Computed values

HISS predicts that an O vacancy near the interface of HfO2 on Si(001) (2.7 Å into the amorphous HfO2 from interface 1, the upper (001) face of Si against HfO2, at a site bonded to 3 Hf, Fermi level at the VBM of Si, against O2 molecules) (remark: one site in one model; a nearby site is lower; a lower state of another sort isn't counted; not converged with the cell's size; a lower structure may be missing; not checked against measurements) has a defect formation energy in charge state +2 of 3.33 eV. RPBE//rev-vdW-DF2 predicts that Ta(NH3) adsorbed on the N-terminated (10-11) surface of ε-TaN (remark: the same calculation in rev-vdW-DF2 missed its lab check) has an E_form (ref. Ta(s), NH3(g)) of 0.40 eV. r2SCAN+rVV10//rev-vdW-DF2 gives SiClF* on Si/Ti-terminated Ti5Si3(0001) (remark: the same calculation in rev-vdW-DF2 missed its lab check; run without spin, with rev-vdW-DF2's change with spin added; the program warned about an electronic state) a formation energy ΔE_f with respect to gaseous HF, SiH4, HCl and H2 of -3.85 eV. HISS predicts that N on O's site in amorphous Ga-Zn oxide (Ga:Zn = 1:5) (mean over sites, Fermi level at the conduction band minimum, against ½N2 and ½O2) (remark: a learned potential made the glass; not checked against measurements, and a related check on crystals missed; a single hole may be bound too weakly) has a formation energy in charge state 0 of 4.68 eV. RPBE//rev-vdW-DF2 gives SiCl(CH3)2/Ni(111) (remark: the same calculation in rev-vdW-DF2 missed its lab check) a formation energy ΔE_f with respect to gaseous CH4, SiH4, HCl and H2 of -0.36 eV. rev-vdW-DF2 gives Al(C2H5)F* on Al/Rh-terminated RhAl(110) (remark: this method missed its lab check) a formation energy relative to Al(s), CH4(g), HF(g) and H2(g) of -1.76 eV. DFT (r2SCAN) gives interstitial F in amorphous In-Ga-Zn oxide (In:Ga:Zn = 1:3:6) (at a site where it rests at charge -1 as a fluoride ion, with F bonded to Zn at 2.06 Å, Ga at 2.17 Å, Zn at 2.19 Å, Zn at 2.37 Å, Fermi level at the conduction band minimum, against ½F2) (remark: a learned potential made the glass; not checked against measurements; one site in one model) a formation energy in charge state -1 of -3.02 eV. rev-vdW-DF2 predicts that SiH2SiH2 adsorbed on Si-terminated NbSi2(10-12) (remark: this method missed its lab check; an adsorbate has partly split) has an E_form using SiH4 gas and H2 gas as references of -1.61 eV. rev-vdW-DF2 predicts that CH2C(C)CC(CH)CH adsorbed on Ru(10-15) (remark: this method missed its lab check) has an E_form using CH4 gas and H2 gas as references of 7.07 eV. optB88-vdW//rev-vdW-DF2 predicts that SiH/Cu(111) (remark: the same calculation in rev-vdW-DF2 missed its lab check) has an E_form using SiH4 gas and H2 gas as references of 0.03 eV. optB88-vdW//rev-vdW-DF2 gives CCHCHC/Rh(111) (remark: the same calculation in rev-vdW-DF2 missed its lab check) an E_form using CH4 gas and H2 gas as references of 4.14 eV. RPBE//rev-vdW-DF2 gives CH2CHCHCH* on N/Ti-terminated TiN(100) (remark: the same calculation in rev-vdW-DF2 missed its lab check) an E_form using CH4 gas and H2 gas as references of 6.03 eV. optB88-vdW//rev-vdW-DF2 predicts that SiH2N(C(CH3)(NCH(CH3)2))(CH(CH3)2)/CoSi2(111) (Si-terminated) (remark: the same calculation in rev-vdW-DF2 missed its lab check) has a formation energy ΔE_f with respect to gaseous CH4, NH3, SiH4 and H2 of 4.27 eV. DD-PBE0 predicts that Cl interstitial in an amorphous Ga-Zn mixed oxide (Ga:Zn = 5:1 by moles of metal) (at a site where it rests at charge -1 as a chloride ion, with Cl bonded to Ga at 2.26 Å, Fermi level at the conduction band minimum, against ½Cl2) (remark: a learned potential made the glass; not checked against measurements; one site in one model; includes a lasting rearrangement of the glass) has a formation energy in charge state -1 of -2.25 eV. optB88-vdW//rev-vdW-DF2 predicts that Mo(cyclo[C(CHCH3)CHCHCHCHCH])(PhEt) adsorbed on Mo(110) precovered with 9.1 O per nm² (1.75 nm² cell, PhEt: ethylbenzene) (remark: the same calculation in rev-vdW-DF2 missed its lab check on clean surfaces) has a ΔE_f (vs. Mo(s), CH4(g), H2(g)) of 13.44 eV. HISS gives an O vacancy near the interface of a SiO2 layer on top of Si3N4 (0.2 Å from interface 2 in a-SiO2, coordinated by 2 Si, E_F at the a-Si3N4 VBM, chemical potential referenced to O2 molecules) (remark: one site in one model; the defect moves or rebonds away from this site; not checked against measurements) a defect formation energy in charge state +2 of 3.55 eV and a defect formation energy in charge state +1 of 4.44 eV. HISS gives a-In-Ga-Zn-O (In:Ga:Zn = 2:1:3) containing an O_i defect (at a site where it rests at charge 0 as a peroxide ion, with O bonded to Zn at 1.95 Å, Zn at 2.13 Å, In at 2.24 Å, and O bonded to Zn at 2.02 Å, Ga at 2.16 Å, Zn at 2.47 Å, Fermi level at the conduction band minimum, against ½O2) (remark: a learned potential made the glass; not checked against measurements, and a related check on crystals missed; a single hole may be bound too weakly; one site in one model; a lower form of another sort isn't counted) a formation energy in charge state -1 of 0.56 eV. rev-vdW-DF2 gives CH3CHCH adsorbed on the Al-terminated RuAl(100) surface (remark: this method missed its lab check) an E_form using CH4 gas and H2 gas as references of 2.64 eV. HSE06 (relaxed in HSE06) predicts that a-In-Ga-Zn-O (In:Ga:Zn = 1:1:2) containing an O_i defect (E_F = E_CBM, μ_O = ½E(O2), peroxide site, bond lengths at q = 0: O(1)–Ga 1.96 Å, O(1)–Zn 2.06 Å, O(2)–Ga 1.88 Å, O(2)–Zn 1.93 Å) (remark: a learned potential made the glass; not checked against measurements, and a related check on crystals missed; one site in one model) has a formation energy in charge state 0 of 1.08 eV, a formation energy in charge state -1 of -0.17 eV and a formation energy in charge state -2 of -1.76 eV. RPBE//rev-vdW-DF2 gives Zr(CH3NCH2)(N(CH3)2)2Cp adsorbed on Si-terminated ZrSi2(021) (axes c < a < b) (remark: the same calculation in rev-vdW-DF2 missed its lab check) a formation energy relative to Zr(s), CH4(g), NH3(g) and H2(g) of 12.15 eV. rev-vdW-DF2 predicts that adsorbed CH2NC on Ni–Si-terminated NiSi(010) (lattice constants ordered b < a < c) (remark: this method missed its lab check) has an E_f [CH4(g)/NH3(g)/H2(g) reference] of 2.70 eV. HISS predicts that absorbed moisture (a single H2O, molecular or as two -OH groups) in amorphous indium-gallium-zinc oxide with a metal atom ratio of 5:1:6 (at a site beside a void where it rests at charge 0 as two hydroxyls, with O bonded to In at 2.16 Å, In at 2.23 Å, Zn at 2.42 Å, and O bonded to In at 2.17 Å, Zn at 2.19 Å, In at 2.25 Å, Fermi level at the conduction band minimum, against water vapour) (remark: a learned potential made the glass; not checked against measurements, and a related check on crystals missed; without dispersion; one site in one model) has a formation energy in charge state 0 of -0.94 eV. rev-vdW-DF2 gives SiBrI2 on the silicon-terminated (021) surface of C49-phase TiSi2 (lattice parameters a < c < b) (remark: this method missed its lab check; the surface itself rearranges; an adsorbate has partly split; some starts fell apart, so it may be short-lived) a formation energy ΔE_f with respect to gaseous HBr, SiH4, HI and H2 of -3.56 eV. hybrid DFT (HSE06) gives O interstitial in an amorphous In-Ga mixed oxide (In:Ga = 1:1 by moles of metal) (site with a peroxide configuration at q = 0, O–Ga = 1.90 Å and O–In = 2.43 Å on one O, O–In = 2.12 and 2.14 Å on the other, E_F at the CBM, referenced to ½O2) (remark: a learned potential made the glass; not checked against measurements, and a related check on crystals missed; one site in one model) a formation energy in charge state 0 of 1.07 eV and a formation energy in charge state -2 of -0.38 eV. DFT (r2SCAN) gives vacant O site near the boundary between non-crystalline Al2O3 and non-crystalline InGa3Zn2O8 (d = 4.0 Å from interface 1 into a-InGa3Zn2O8, first shell 2 Ga / 1 In, E_F = E_V (a-InGa3Zn2O8), μ ref. O2 molecule) (remark: one site in one model; a nearby site is lower; a lower state of another sort isn't counted; not converged with the cell's size; a lower structure may be missing; not checked against measurements) a defect formation energy in charge state +2 of 1.12 eV. r2SCAN+rVV10//rev-vdW-DF2 predicts that CH3N(CH2)CH3 adsorbed on Al-terminated γ-TiAl(110) (remark: the same calculation in rev-vdW-DF2 missed its lab check; the slab's lower magnetic state isn't used) has an E_f [CH4(g)/NH3(g)/H2(g) reference] of 2.49 eV. DD-PBE0 predicts that one added water molecule (whole or as two hydroxyls) in amorphous In-Zn oxide (In:Zn = 1:1) (at a site beside a void where it rests at charge 0 as two hydroxyls, with O bonded to Zn at 1.99 Å, Zn at 2.10 Å, In at 2.30 Å, and O bonded to In at 2.15 Å, In at 2.23 Å, Fermi level at the conduction band minimum, against water vapour) (remark: a learned potential made the glass; not checked against measurements, and a related check on crystals missed; without dispersion; one site in one model) has a formation energy in charge state 0 of -1.05 eV. RPBE//rev-vdW-DF2 gives AlFI3 adsorbed on the Al-terminated Al3Ta(110) surface (remark: the same calculation in rev-vdW-DF2 missed its lab check; an adsorbate has partly split; some starts fell apart, so it may be short-lived) a formation energy relative to Al(s), HF(g), HI(g) and H2(g) of -5.18 eV. hybrid DFT (HSE06) gives a-InGaZnO (In:Ga:Zn = 10:1:1) with one O atom replaced by Cl (average over sites, Fermi energy at the conduction band bottom, with respect to ½Cl2 and ½O2) (remark: a learned potential made the glass; not checked against measurements; the sites that gave a value needn't be typical; some sites trap no further electrons; some of its traps are shallow in r2SCAN, and may ionise in a larger cell) a formation energy in charge state -1 of 2.99 eV. rev-vdW-DF2 predicts that MoO(NH3)(OH)/β-Mo2N(001) (mixed Mo/N termination) (remark: this method missed its lab check) has a formation energy relative to Mo(s), NH3(g), H2O(g) and H2(g) of -3.06 eV. DD-PBE0 gives interstitial molecular N2 in amorphous indium gallium oxide (In:Ga = 1:5) (site beside a cavity, molecular N2 when q = 0, no metal–N bond at either end, n-type limit with E_F at the CBM, vs. N2 gas) (remark: a learned potential made the glass; not checked against measurements; without dispersion; one site in one model) a formation energy in charge state 0 of 1.53 eV. HISS predicts that a-In-Ga-Zn-O (In:Ga:Zn = 1:3:2) containing an F_i defect (at a site where it rests at charge -1 as a fluoride ion, with F bonded to Zn at 2.04 Å, Ga at 2.20 Å, In at 2.51 Å, Fermi level at the conduction band minimum, against ½F2) (remark: a learned potential made the glass; not checked against measurements; one site in one model; includes a lasting rearrangement of the glass) has a formation energy in charge state -1 of -4.42 eV.